DFT results

r²SCAN gives an unbroken C-O bond near the SiO₂-on-4H-SiC(1-100) interface (0.4 Å into the amorphous SiO2 from interface 1, total charge 0, reaction: C-O + HF → C-F + H-O) (remark: one path at one site in one model; may include a change elsewhere in the stack; not checked against measurements) a forward activation energy of 1.86 eV, a reverse activation energy of 0.75 eV and a reaction energy ΔEr (EFS − EIS) of 1.11 eV.